{"compound": "TiNiAs (titanium nickel arsenide)", "space_group": "Pnma", "method": "r2SCAN", "superconducting gap parameter Δ [meV]": 0.062, "London magnetic penetration depth [nm]": 110, "coherence length [nm]": 460, "renormalized Sommerfeld coefficient γ0(1 + λep) [mJ/(K² mol of formula units)]": 6.5, "N(EF) for both spins [per eV per atom]": 0.65, "plasma frequency [eV]": 2.1}
{"compound": "orthorhombic GeS", "space_group": "Pnma", "method": "HSE06+SOC", "900 K thermoelectric power (TEP) without doping [μV K⁻¹]": -439}
{"compound": "Nb2GaC MAX phase", "space_group": "P63/mmc", "system": "at 600 K", "method": "r2SCAN", "upper cut-off frequency enclosing 50% of the integrated spectral thermal conductivity κ(ω) [cm⁻¹]": 84, "upper cut-off frequency enclosing 90% of the integrated spectral thermal conductivity κ(ω) [cm⁻¹]": 213}
{"compound": "MgZn2(AsO4)2", "space_group": "P21/c", "system": "at 600 K", "method": "r2SCAN", "cutoff frequency for 50% of the phonon heat transport in 100 nm grains [cm⁻¹]": 56, "cutoff frequency for 90% of the phonon heat transport in 100 nm grains [cm⁻¹]": 286}
{"compound": "Y2SiO4S", "space_group": "Pbcm", "system": "at 300 K", "method": "r2SCAN", "lattice heat conductivity [W/(m K)]": 3.9, "lattice thermal conductivity without isotope scattering [W/(m K)]": 3.9, "lattice thermal conductivity at a crystallite size of 100 nm [W/(m K)]": 3.1, "thermal diffusivity due to phonons [mm²/s]": 1.8, "isochoric heat capacity Cv [MJ/(m³ K)]": 2.20, "anharmonic phonon linewidth as a percentage of phonon frequency (weighted by heat capacity)": 1.7}
{"compound": "HgZnTe2 (mercury zinc telluride)", "space_group": "P-4m2", "method": "r2SCAN+rVV10", "formation energy per atom [eV/atom]": -0.34}
{"compound": "B3AsO6", "space_group": "C2", "system": "at 300 K", "method": "r2SCAN", "lattice contribution to the thermal conductivity along a within one grain of size 100 nm [W/(m K)]": 4.6, "phonon thermal conductivity in the b direction inside one 100 nm grain [W/(m K)]": 2.2, "intragranular κ_lat along the c axis (grain size 100 nm) [W/(m K)]": 2.6}
{"compound": "TlCu2TaS4 (thallium copper tantalum sulfide)", "space_group": "Ama2", "system": "p-type transport", "method": "r2SCAN+SOC", "absolute Seebeck coefficient S(T = 900 K) at doping level N = 1e+18 cm⁻³ [μV K⁻¹]": 769, "absolute Seebeck coefficient S(T = 900 K) at doping level N = 1e+19 cm⁻³ [μV K⁻¹]": 571, "absolute Seebeck coefficient S(T = 900 K) at doping level N = 1e+20 cm⁻³ [μV K⁻¹]": 373, "absolute Seebeck coefficient S(T = 900 K) at doping level N = 1e+21 cm⁻³ [μV K⁻¹]": 178}
{"compound": "K2GeSe3", "space_group": "P-1", "system": "n-type carriers", "method": "HSE06+SOC", "absolute Seebeck coefficient S(T = 600 K) at doping level N = 1e+18 cm⁻³ [μV K⁻¹]": -649, "absolute Seebeck coefficient S(T = 600 K) at doping level N = 1e+19 cm⁻³ [μV K⁻¹]": -451, "absolute Seebeck coefficient S(T = 600 K) at doping level N = 1e+20 cm⁻³ [μV K⁻¹]": -256, "absolute Seebeck coefficient S(T = 600 K) at doping level N = 1e+21 cm⁻³ [μV K⁻¹]": -82}
{"compound": "EuCrO4 (europium chromium oxide)", "space_group": "I41/amd", "system": "at 600 K", "method": "r2SCAN", "median phonon mean free path for heat conduction [nm]": 19, "κ-weighted median phonon speed [km s⁻¹]": 2.9, "median lifetime of the phonons responsible for heat conduction [ps]": 6.4}
{"compound": "InAl3N4", "space_group": "Cm", "system": "electrons", "method": "HSE06+SOC", "peak relaxation-time-normalized power factor at 300 K [×10¹⁰ W/(m K² s)]": 2.1, "peak relaxation-time-normalized power factor at 600 K [×10¹⁰ W/(m K² s)]": 5.8, "peak relaxation-time-normalized power factor at 900 K [×10¹⁰ W/(m K² s)]": 10}
{"compound": "Cs3Lu2Cl9 (cesium lutetium chloride)", "space_group": "R-3c", "method": "r2SCAN+rVV10", "average second-order on-site IFC of Cs atoms [N/m]": 23, "average second-order on-site IFC of Lu atoms [N/m]": 191, "average second-order on-site IFC of Cl atoms [N/m]": 65}